Computed values

Crystal  Case  Theory  IAO net charge q(Y) [e]  Mean IAO charge of the aqua ligands [e]  q_IAO(most positive H) [e]
aqueous [Y(H2O)8]³⁺  square antiprismatic, singlet  ωB97M-V/SMD//B3LYP-D4 with no outer waters  1.52  0.18  0.436